Within r2SCAN+rVV10, an unsupported (-111) nanosheet comprising 6 cationic layers of m-ZrO2 (P21/c) (with 2 H2O taken up on each face, doped with 2 La for Zr and 1 O vacancy per 44 Å² cell, dopants in the outermost cation layer) (remark: not checked against measurements; includes a lasting rearrangement of the host; sensitive to the arrangement of H) is found to have a doping-induced shift of the dopant-side vacuum level relative to the far-side vacuum level of -0.33 eV.

an unsupported (-111) nanosheet comprising 6 cationic layers of m-Hf0.5Zr0.5O2 (P21/c) (Hf and Zr in alternate planes, with 2 H2O taken up on each face, doped with 1 Ti for Hf per 44 Å² cell, dopants in the second cation layer at the face with the higher vacuum level before doping) was studied in LDA on r2SCAN+rVV10 geometries (remark: not checked against measurements; sensitive to the arrangement of H), where its change in vacuum level difference upon doping (initially higher-E_vac face minus initially lower-E_vac face) equals 0.17 eV.